calcium cobalt boride CaCo12B6 (space group R-3m), double counting: fixed, kelvin: 600
functional: PBEsol+DMFT at 600 K with a fixed double counting
share of the density of states projected onto magnetic ions at the poorer gap edge in dynamical mean-field theory (0 if there is no gap or a wide band sets it): 0.0 %

potassium barium vanadium fluoride K2Ba2V3F12 (space group P3)
functional: r2SCAN+rVV10
remark: the magnetic order is undecided
largest local moment: 2.20 μB
μ_0M_s: 0.13 T
FM stabilisation energy against the most favourable competing order: -122 meV per magnetic atom